- tetragonal rutile tin dioxide, Ru(Sn) center, charge 0, spin 1, about D2h symmetry, nucleus: Sn with 6 O at 2.05 to 2.10 Å, 3.7 Å from the atom with the most spin, mean of 4 alike: HSE06 (remark: the isotropic part lacks core polarization) smallest-magnitude ¹¹⁹Sn A-tensor principal component -19.2 MHz, intermediate-magnitude principal value of the ¹¹⁹Sn hyperfine tensor -19.5 MHz, tin-119 hyperfine tensor eigenvalue with the largest absolute value -25.8 MHz